DFT results

Task: estimate the r2SCAN+rVV10 result for an adatom of Ca on free-standing monolayer 2H-WS2 (remark: depends on the cell's size; not checked against measurements).
Answer: formation energy when neutral (from fcc Ca) 0.89 eV

Task: estimate the rev-vdW-DF2 result for fluorine occupying one sulfur site in a single layer of 2H-MoS₂ in vacuum with both in-plane lattice constants reduced by 2% (remark: a lower bound, as the guest's own compounds aren't counted; not checked against measurements).
Answer: formation energy when neutral (Mo-rich, with F from F2 gas) -1.83 eV and formation energy when neutral (S-rich, with F from F2 gas) -0.51 eV

Task: estimate the HSE06 result for La-for-Mo substitution in a freestanding 2H-phase MoTe₂ monolayer (remark: a lower bound, as the guest's own compounds aren't counted; not checked against measurements).
Answer: formation energy when neutral (Mo-rich, with La from double-hcp La) 0.02 eV and formation energy when neutral (Te-rich, with La from double-hcp La) -0.98 eV

Task: estimate the rev-vdW-DF2 result for Zr-for-Se substitution in a freestanding 2H-phase WSe₂ monolayer (remark: a lower bound, as the guest's own compounds aren't counted; not checked against measurements).
Answer: formation energy when neutral (W-rich, with Zr from hcp Zr) 1.74 eV and formation energy when neutral (Se-rich, with Zr from hcp Zr) 2.48 eV